DFT results

| Crystal | Space group | Functional | Result |
|---|---|---|---|
| MgZrAu4 | Cmmm | r2SCAN | E$_{form}$ -0.6 eV per atom |
| Cs$_8$HI$_4$Br$_3$ | R$\bar{3}$m, rhombohedral | r2SCAN+rVV10 | volume 50 Å³/atom |
| SnSb$_4$Te$_7$ | P$\bar{3}$m1, trigonal | r2SCAN+rVV10 | calculated min. direct gap (incl. SOC) 0.09 eV |
| SrPd$_2$Al$_3$ | P6/mmm, hexagonal | r2SCAN | shear elastic modulus 46.3 GPa; elastic modulus (E) 120 GPa; Poisson's ratio ν 0.30; volumetric mass density 5.62 g cm⁻³; modulus of hydrostatic compression 97.4 GPa; universal anisotropic index 0.15 |
| FrAu$_2$As | Cmcm, orthorhombic | r2SCAN+rVV10 | hole effective mass along a 0.39 m₀; m$_h$* along c 0.47 m₀; m$_h$* along b 12 m₀ |
| Nb3V3Pt2 | R32 | r2SCAN | net spin moment with SOC 0.67 μB per formula unit |
| AgMnScCl$_6$ | P$\bar{3}$1c, trigonal | r2SCAN+U | mean local plus induced spin moment per Mn atom 5 μ_B |
| Fe$_2$Cr$_3$O$_{12}$ | P$\bar{1}$, triclinic | r2SCAN+U shifted to the HSE06 gap | threshold energy for direct absorption of 1 per micrometer 3.19 eV; calculated E$_{onset}$ − E$_g$ 0.06 eV; threshold energy for direct absorption of 10 per micrometer 3.35 eV; direct absorption coefficient at 589 nm 0.00 per μm; maximum theoretical PV efficiency for a 0.5-micrometer-thick absorber (direct absorption only) 2.9 % |
| NaV$_4$O$_8$ | Cm, monoclinic | r2SCAN+U | effective density of states for holes at T = 300 K 7e+20 per cm³; valence-band separation E$_{v1}$ − E$_{v2}$ within the VBM spin channel 0.04 eV; depth of the opposite-spin valence-band top below the VBM 2.00 eV |
| NaSi$_2$P$_3$ | C2, monoclinic | r2SCAN | average Na Bader charge 0.86 e; average Si Bader charge 2.09 e; average P Bader charge -1.68 e |
| Rb$_2$Au$_2$NpTe$_4$ | C2/m, monoclinic | r2SCAN+rVV10 | Au 5d partial density of states at the Fermi level per eV per Au atom 0.12; Np 6d partial density of states at the Fermi level per eV per Np atom 0.11; Np 5f partial density of states at the Fermi level per eV per Np atom 0.70; Te 5s partial density of states at the Fermi level per eV per Te atom 0.005; Te 5p partial density of states at the Fermi level per eV per Te atom 0.38 |
| Cr$_4$Mn$_3$ | I4/mmm, tetragonal | r2SCAN | volume 14 Å³/atom |